Within ωB97X-D3(BJ), the gas-phase oxygen transfer Rh(CH2CHCH2)(CO)2 + N2O → RhO(CH2CHCH2)(CO)2 + N2 (remark: a species has a lower, rearranged form) is found to have a Rh-O bond length in the first product (bond formed by the reaction) of 1.80 Å, a MBO of the newly formed Rh–O bond in product 1 of 1.38 and a first product's Hirshfeld charge on rhodium of 0.34 e.
the gas-phase protolysis Rh(EtCp)(cod) + CH3OH → Rh(CH3O)(cod) + EtCpH (EtCpH: 1-ethylcyclopentadiene, cod: 1,5-cyclooctadiene) was studied in ωB97X-D3(BJ), where its Rh-O bond length in the first product (bond formed by the reaction) equals 1.97 Å, its MBO of the newly formed Rh–O bond in product 1 equals 0.61, its first product's Hirshfeld charge on rhodium equals 0.34 e, its length of the newly formed H–C bond in the second product equals 1.11 Å and its H–C Mayer bond order in the second product (new bond) equals 0.92.